r2SCAN meta-GGA predicts that Rh₂Si [Pnma] has a resistivity at 300 K of 53.0 μΩ cm.